VASP (HSE06, coarse mesh) gives Ga3InAs4 under +1.1% strain a log10 of the phononless electron Auger coefficient of -30.35 cm⁶/s, a log10(direct Auger coefficient Cp) of -28.20 cm⁶/s and an energy of the lowest X or L valley above the Γ valley of 0.576 eV.

VASP (HSE06, coarse mesh) gives Ga4AsSb3 under +2% strain a log10 of the phononless electron Auger coefficient of -27.40 cm⁶/s, a log10(direct Auger coefficient Cp) of -26.56 cm⁶/s and an energy of the lowest X or L valley above the Γ valley of -0.132 eV.

VASP (mBJ) predicts that simulated GaInAs2 has a log10 of the phononless electron Auger coefficient of -29.43 cm⁶/s, a log10(direct Auger coefficient Cp) of -28.10 cm⁶/s and an energy of the lowest X or L valley above the Γ valley of 0.524 eV.

VASP (HSE06, coarse mesh) predicts that AlIn3AsSb3 under −1% strain has a log10 of the phononless electron Auger coefficient of -29.40 cm⁶/s, a log10(direct Auger coefficient Cp) of -29.14 cm⁶/s and an energy of the lowest X or L valley above the Γ valley of 0.0415 eV.

VASP (HSE06, coarse mesh) predicts that GaInSb2 under −0.3% strain has a log10 of the phononless electron Auger coefficient of -26.44 cm⁶/s, a log10(direct Auger coefficient Cp) of -26.19 cm⁶/s and an energy of the lowest X or L valley above the Γ valley of 0.312 eV.

golden rule with model ε(q) on k·p from HSE with spin-orbit coupling, exact exchange interpolated by composition gives In4AsP3 at +1.8% strain a log10 of the phononless electron Auger coefficient of -29.75 cm⁶/s.

VASP (HSE06, coarse mesh) predicts that In2AsP under +1.8% strain has a log10 of the phononless electron Auger coefficient of -29.63 cm⁶/s and an energy of the lowest X or L valley above the Γ valley of 0.990 eV.

golden rule with model ε(q) on k·p from HSE with spin-orbit coupling, exact exchange interpolated by composition gives GaSb at +1.5% strain a log10 of the phononless electron Auger coefficient of -28.91 cm⁶/s.

VASP (HSE06, coarse mesh) gives GaIn3Sb4 at −0.8% strain a log10 of the phononless electron Auger coefficient of -26.37 cm⁶/s, a log10(direct Auger coefficient Cp) of -26.33 cm⁶/s and an energy of the lowest X or L valley above the Γ valley of 0.238 eV.

VASP (HSE06, coarse mesh) predicts that AlIn3Sb4 at +0.8% strain has a log10 of the phononless electron Auger coefficient of -29.03 cm⁶/s, a log10(direct Auger coefficient Cp) of -29.44 cm⁶/s and an energy of the lowest X or L valley above the Γ valley of 0.400 eV.

VASP (mBJ) gives In2PSb under −2% strain a log10 of the phononless electron Auger coefficient of -27.47 cm⁶/s, a log10(direct Auger coefficient Cp) of -26.28 cm⁶/s and an energy of the lowest X or L valley above the Γ valley of 0.481 eV.

VASP (HSE06, coarse mesh) predicts that InAs at +0.5% strain has a log10 of the phononless electron Auger coefficient of -26.90 cm⁶/s, a log10(direct Auger coefficient Cp) of -27.83 cm⁶/s and an energy of the lowest X or L valley above the Γ valley of 1.17 eV.

golden rule with model ε(q) on k·p from HSE with spin-orbit coupling, exact exchange interpolated by composition predicts that Ga3InAs2Sb2 under +2% strain has a log10 of the phononless electron Auger coefficient of -26.06 cm⁶/s and a log10(direct Auger coefficient Cp) of -26.03 cm⁶/s.

golden rule with model ε(q) on k·p from HSE with spin-orbit coupling, exact exchange interpolated by composition predicts that In4P3Sb under −2% strain has a log10 of the phononless electron Auger coefficient of -29.65 cm⁶/s and a log10(direct Auger coefficient Cp) of -27.58 cm⁶/s.

VASP (mBJ) predicts that GaIn3As3P at −2% strain has a log10 of the phononless electron Auger coefficient of -29.62 cm⁶/s, a log10(direct Auger coefficient Cp) of -28.65 cm⁶/s and an energy of the lowest X or L valley above the Γ valley of 0.389 eV.

VASP (mBJ) gives Ga2AsSb under −2% strain a log10 of the phononless electron Auger coefficient of -32.08 cm⁶/s, a log10(direct Auger coefficient Cp) of -28.99 cm⁶/s and an energy of the lowest X or L valley above the Γ valley of -0.00106 eV.

golden rule with model ε(q) on k·p from HSE with spin-orbit coupling, exact exchange interpolated by composition gives GaIn3As4 under −1.15% strain a log10 of the phononless electron Auger coefficient of -28.22 cm⁶/s.

VASP (HSE06, coarse mesh) gives AlIn3As4 under +1.35% strain a log10 of the phononless electron Auger coefficient of -29.95 cm⁶/s, a log10(direct Auger coefficient Cp) of -28.38 cm⁶/s and an energy of the lowest X or L valley above the Γ valley of 0.821 eV.

golden rule with model ε(q) on k·p from HSE with spin-orbit coupling, exact exchange interpolated by composition predicts that In4As3P under +0.4% strain has a log10 of the phononless electron Auger coefficient of -28.09 cm⁶/s and a log10(direct Auger coefficient Cp) of -27.64 cm⁶/s.

VASP (HSE06, coarse mesh) gives In4As3Sb at −2% strain a log10 of the phononless electron Auger coefficient of -25.42 cm⁶/s, a log10(direct Auger coefficient Cp) of -25.78 cm⁶/s and an energy of the lowest X or L valley above the Γ valley of 0.884 eV.